Calculated properties

r2SCAN+rVV10 run on Se2 Ta1 (R-3m) finished: mean net atomic charge of Ta from Bader analysis = 1.71 e, mean net atomic charge of Se from Bader analysis = -0.86 e
r2SCAN+rVV10 run on Mo3 S6 Se2 Ta1 (Pmm2) finished: mean net atomic charge of Ta from Bader analysis = 1.88 e, mean net atomic charge of Mo from Bader analysis = 1.22 e, mean net atomic charge of Se from Bader analysis = -0.47 e, mean net atomic charge of S from Bader analysis = -0.77 e
r2SCAN+rVV10 run on Au1 Ba6 Ir1 (C2/m) finished: mean net atomic charge of Ba from Bader analysis = 0.63 e, mean net atomic charge of Ir from Bader analysis = -2.16 e, mean net atomic charge of Au from Bader analysis = -1.62 e
r2SCAN+U run on Ca3 Co1 O6 (C2) finished: mean net atomic charge of Ca from Bader analysis = 1.59 e, mean net atomic charge of Co from Bader analysis = 1.74 e, mean net atomic charge of O from Bader analysis = -1.08 e